Zr4ZnGa(101) [No. 124], 8.2 Å thick by DFT-r2SCAN => density of electronic states g(E) within roughly 0.2 eV on either side of the Fermi level 1.092 states/eV per atom
CaZnGa3 [I-4m2], (100) surface, 8.3 Å film by DFT-r2SCAN => E_surf 0.96 J/m²
Zr3Ru3Ge2Si [No. 189] by MVS => density of electronic states g(E) within roughly 0.4 eV on either side of the Fermi level 0.450 states/eV per atom
Ru2Ir3Zn [No. 123] by DFT (LDA) => density of electronic states g(E) within roughly 0.2 eV on either side of the Fermi level 0.734 states/eV per atom